Calculated properties

With HSE06-D3(BJ)//r2SCAN+rVV10, we obtain for the reaction N-H* + Ru(EtCp)2 → N-Ru(EtCp)* + EtCpH (Ru(EtCp)2 = bis(ethylcyclopentadienyl)ruthenium) on β-Si3N4(0001) slab with coverages of 6.0 nm⁻² for Si-H and 6.0 nm⁻² for NH (1.50 nm² cell) (remark: not checked against measurements; the gaseous product is hardly bound there) a ΔEr for forming the adsorbed products from the non-interacting reactants of 1.99 eV.
Calculations on the reaction Ru(tmm)(CO)3 → Ru(tmm)(CO)2* + CO (Ru(tmm)(CO)3 = tricarbonyl(trimethylenemethane)ruthenium) at a full inhibitor layer of pyridine (bound by pyridine → C5H4N* + H*; 2.0 per nm²), less one molecule per cell, on native oxide of molybdenum, modeled as amorphous MoO3 with 4.1 OH per nm² (1.46 nm² cell) with rev-vdW-DF2//r2SCAN+rVV10 (remark: not checked against measurements; one patch of a glass that a learned potential made) yield a ΔEr for forming the adsorbed products from the non-interacting reactants of 0.59 eV and an energy of the separated products relative to the separated reactants of 0.83 eV.
Calculations on the reaction Ru(tmm)(CO)3 → C7H5O3Ru* + H* (by C-H scission; Ru(tmm)(CO)3 = tricarbonyl(trimethylenemethane)ruthenium) at a full inhibitor layer of butanoic acid (bound by nPrCOOH → C4H7O2* + ½ H2; 6.3 per nm²), less one molecule per cell, on bare Ru(0001) (1.57 nm² cell) with r2SCAN+rVV10 (remark: not checked against measurements; the inhibitors move aside, over an unknown barrier) yield a ΔEr for forming the adsorbed products from the non-interacting reactants of 0.64 eV.
Calculations on the reaction MoO2Cl2 → MoO2Cl* + Cl* at a full inhibitor layer of 2,2,6,6-tetramethyl-3,5-heptanedione (enol) (bound by Hthd → C11H19O2* + ½ H2; 1.7 per nm²) on bare TiN(100) slab (1.78 nm² cell) with r2SCAN+rVV10 (remark: not checked against measurements; its electronic state is in doubt) yield a ΔEr for forming the adsorbed products from the non-interacting reactants of -4.21 eV.
With optB88-vdW//r2SCAN+rVV10, we obtain for the reaction MoCl5 → MoCl4* + Cl* at a full inhibitor layer of butylphosphonic acid (bound by BuPO3H2 → PC4H10O3* + ½ H2; 5.2 per nm²), less one molecule per cell, on bare c-TaN(100) (distorted) (1.54 nm² cell) (remark: not checked against measurements; its electronic state is in doubt; the ideal slab's distortion is peculiar to this cell; the reference layer relaxed to a lower form) a ΔEr for forming the adsorbed products from the non-interacting reactants of -2.18 eV.
Calculations on the reaction Mo(PhEt)2 → Mo(PhEt)* + PhEt (Mo(PhEt)2 = bis(ethylbenzene)molybdenum) on a-SiO2 substrate with 4.1 Si-CH3 sites per square nanometre (1.45 nm² cell) with rev-vdW-DF2//r2SCAN+rVV10 (remark: not checked against measurements; may include the release of crowding strain; one patch of a glass that a learned potential made; the slab may have a lower form) yield an energy of the separated products relative to the separated reactants of 2.25 eV.
Calculations on the reaction Mo(cht)(CO)3 → Mo(cht)(CO)2* + CO* (Mo(cht)(CO)3 = tricarbonyl(cycloheptatriene)molybdenum) at a full inhibitor layer of butanal (bound by butanal → C4H7O* + ½ H2; 4.0 per nm²), less one molecule per cell, on pristine W(110) (1.48 nm² cell) with rev-vdW-DF2//r2SCAN+rVV10 (remark: not checked against measurements; a spectator ligand has slipped on or left its metal; the inhibitors move aside, over an unknown barrier) yield a ΔEr for forming the adsorbed products from the non-interacting reactants of -2.51 eV.
With rev-vdW-DF2//r2SCAN+rVV10, we obtain for the reaction Si-H* + MoCl5 → Si-Cl* + MoHCl4 on Si(100)-(2×1) with one Si–OH and one Si–H per dimer and all Si–OH sites along the same edge of the row (1.18 nm² cell) (remark: not checked against measurements) a ΔEr for forming the adsorbed products from the non-interacting reactants of -0.67 eV, an energy of the separated products relative to the separated reactants of -0.15 eV and a by-product desorption energy of 0.52 eV.
Calculations on the reaction [C4H9S]* + MoCl5 → Cl* + [C4H9S]MoCl4 at a full inhibitor layer of butanethiol (bound by BuSH + OH* → C4H9S* + H2O; 3.8 per nm²) on disordered RuO2 layer on Ru(0001), with 3.8 OH per nm² (a model of ruthenium's native oxide) (1.57 nm² cell) with r2SCAN+rVV10 (remark: not checked against measurements; one patch of a glass that a learned potential made) yield an energy of the separated products relative to the separated reactants of 0.32 eV.
With rev-vdW-DF2//r2SCAN+rVV10, we obtain for the reaction MoO2Cl2 → MoO2Cl* + Cl* (opening one of the surface's Si-Ge bonds) on Si0.5Ge0.5(100) with OH on each dimer's Si and H on its Ge, on alternate sides of the row (1.22 nm² cell) (remark: not checked against measurements; a structure isn't fully relaxed; its electronic state is in doubt; one random arrangement of the alloy; other bonds change too) a ΔEr for forming the adsorbed products from the non-interacting reactants of -0.71 eV.
With optB88-vdW//r2SCAN+rVV10, we obtain for the reaction Ru(acac)2(CO)2 → C12H13O6Ru* + H* (by C-H scission; Ru(acac)2(CO)2 = bis(acetylacetonato)dicarbonylruthenium) on pristine Pt(111) (1.67 nm² cell) (remark: not checked against measurements; its electronic state is in doubt) a ΔEr for forming the adsorbed products from the non-interacting reactants of -2.38 eV.
Calculations on the reaction O-H* + HfCl4 → O-HfCl3* + HCl at a full inhibitor layer of (dimethylamino)trimethylsilane (bound by SiMe3(NMe2) + H* → SiC3H9* + C2H7N; 3.1 per nm²) on monoclinic HfO2(-111) hydroxylated to 2.3 OH/nm² at terminal sites and 2.3 OH/nm² at bridging sites (1.31 nm² cell) with r2SCAN+rVV10 (remark: not checked against measurements; other bonds change too) yield an energy of the separated products relative to the separated reactants of 0.53 eV.
Calculations on the reaction WCl5 → WCl* + Cl* + Cl* + Cl* + Cl* on pristine Mo(110) (1.12 nm² cell) with rev-vdW-DF2//r2SCAN+rVV10 (remark: not checked against measurements) yield a ΔEr for forming the adsorbed products from the non-interacting reactants of -7.86 eV.
Calculations on the reaction RuO4 → RuO3* + O* at a full inhibitor layer of butyltrihydroxysilane (bound by Si(nBu)(OH)3 → SiC4H11O3* + ½ H2; 5.4 per nm²) on pristine Cu(111) (1.48 nm² cell) with rev-vdW-DF2//r2SCAN+rVV10 (remark: not checked against measurements; the inhibitors move aside, over an unknown barrier; the reference layer relaxed to a lower form) yield a ΔEr for forming the adsorbed products from the non-interacting reactants of 2.66 eV.
With rev-vdW-DF2//r2SCAN+rVV10, we obtain for the reaction [C7H5O2]* + MoCl5 → Cl* + [C7H5O2]MoCl4* at a full inhibitor layer of benzoic acid (bound by PhCOOH + OH* → C7H5O2* + H2O; 4.5 per nm²), less one molecule per cell, on amorphous Al2O3 with 7.2 OH/nm² (1.11 nm² cell) (remark: not checked against measurements; a chelated product may be lower; a product has no bond to the surface, and might desorb; one patch of a glass that a learned potential made; other bonds change too; the slab has a lower form) a ΔEr for forming the adsorbed products from the non-interacting reactants of 0.18 eV.
With HSE06-D3(BJ)//r2SCAN+rVV10, we obtain for the reaction O-H* + Ru(EtCp)2 → O-Ru(EtCp)* + EtCpH (Ru(EtCp)2 = bis(ethylcyclopentadienyl)ruthenium) on GaN(0001) with 0.75 ML OH + 0.25 ML H2O on the surface Ga atoms (1.05 nm² cell) (remark: not checked against measurements; the polar slab has an unscreened field; the slab has a lower form) a ΔEr for forming the adsorbed products from the non-interacting reactants of 0.93 eV and an energy of the separated products relative to the separated reactants of 0.77 eV.